Q: What does GGA-PBEsol give for cubic manganese disulfide (Pa-3)?
A: The electronic density of states near the Fermi level (within about 0.4 eV) is 0.649 states/eV per atom, the spin polarization ratio near the Fermi energy is -95.04 % and the largest on-site spin moment is 1.094 μB.
In the lab, MnS2 (pyrite, Pa-3) shows an ordered moment of 5 μB (for Mn).